Calculated properties

a-InGaZnO4 (low density, 5.53 g/cc), O atom (bonded to 1 In and 2 Ga; 2.70 Å from the defect) at an O vacancy (charge 0; the missing O was bonded to 2 In and 1 Ga; nearest metals Ga at 1.8 Å, In at 1.8 Å, In at 2.7 Å, Ga at 2.9 Å and Zn at 3.3 Å) by HSE06 on r²SCAN geometries (remark: such values missed their lab check; a learned potential made the glass) → C_Q(¹⁷O) 5.52 MHz
amorphous SiO2 with 4.1 OH per nm², bis(ethylcyclopentadienyl)ruthenium adsorbed on a full inhibitor layer of 1,2,4-triazole (bound by triazole + OH* → C2H2N3* + H2O; 3.4 per nm²), less one molecule per cell,, 1.45 nm² cell by transition-state theory on optB88-vdW//r²SCAN+rVV10 (remark: not checked against measurements; one patch of a glass that a learned potential made; the slab has a lower form; with estimated vibrations) → Ea(molecular desorption, 250 °C) in the Arrhenius rate law 1.06 eV, log10 of the rate constant for non-dissociative desorption in s⁻¹ at 150 °C 5.6, log10 of the rate constant for non-dissociative desorption in s⁻¹ at 250 °C 8.0, log10 of the rate constant for non-dissociative desorption in s⁻¹ at 350 °C 9.6